Simulation summary

| Formula | Symmetry | Method | Theoretical VBM–CBM gap [eV] |
|---|---|---|---|
| Li₂SrZrF₈ | I-4 | DD-r2SCANH with spin-orbit coupling | 12.08 |